First-principles data

baddeleyite-type hafnium oxide, S-for-O substitution adjacent to a W-for-Hf substitution, charge 0, spin 1, on the O site with 3 Hf at a mean 2.08 Å, about C1 symmetry, nucleus: Hf with 6 O at 2.03 to 2.34 Å and 1 S at 2.39 Å, 4.4 Å from the atom with the most spin by DD-PBE0 on HSE06 geometries → net spin on the atom (in its Voronoi cell) 0.018 electrons
4H-silicon carbide, vanadium-for-Si substitution adjacent to a C self-interstitial, 4H polytype, charge +1, spin 1, on the quasi-cubic site of Si, about C3v symmetry, nucleus: Si with 4 C at 1.85 to 1.96 Å and 1 V at 2.58 Å, 2.58 Å from the atom with the most spin, mean of 3 alike by DD-PBE0 on HSE06 geometries (remark: the ground state is unsure) → net spin on the atom (in its Voronoi cell) 0.021 electrons